Computed values

We ran LAK on r2SCAN geometries on an O atom (bonded to 1 In and 2 Ga; to 1 In, 1 Ga and 1 Zn without the defect; 2.26 Å from the defect) at interstitial H (charge -1; as a hydroxyl; nearest metals Zn at 2.5 Å, Ga at 2.7 Å, Zn at 2.7 Å, In at 2.8 Å and Zn at 2.8 Å) in InGaZnO4 (amorphous) (remark: such values missed their lab check; a learned potential made the glass; metals trap two of the electrons, and in HSE06 such forms are almost never as stable as charge +1; includes a lasting rearrangement of the glass) and found that its electric quadrupole coupling constant C_Q of the O-17 nucleus is 3.46 MHz.